DFT results

ZrPI (P3m1), 2D form, 2 layers by LDA => effective mass of electrons 0.55 mₑ
HfGeO4 (C2/m) by r2SCAN => effective mass of electrons 0.49 mₑ
CdMgMoWO8 (P2) by LDA => effective mass of electrons 1.97 mₑ
Ga3Al3As4Sb2 (Cm) by WC => effective mass of electrons 0.06 mₑ